Simulation summary

Q: What does LDA give for MnFe<sub>2</sub>Ni [P4/mmm] (+2% [001] uniaxial strain, lateral dimensions fixed) (remark: doubtful)?
A: The magnetic moment is 0.57 μB/atom.

Task: estimate the r²SCAN result for Cs<sub>4</sub>FeGe<sub>2</sub>O<sub>7</sub> [P-1].
Answer: magnetic moment 0.29 μB/atom

Q: What does rVV10 give for FeOCl [P2/c] (uniaxial strain ε = -1% along [100])?
A: The magnetic moment is 0.00 μB/atom.

Q: What does LDA give for WCo<sub>3</sub>PtPd<sub>3</sub> [P-4m2]?
A: The magnetic moment is 0.38 μB/atom.